Calculated properties

Compound	Symmetry	System	Functional	Bulk modulus [GPa]
Ir5Pd	P4/mmm	-	PET-OMat-S (machine-learned potential)	293
LaKSeTe	R3m	lattice fixed to that of LaTlSeTe	PET-OMat-S (machine-learned potential)	30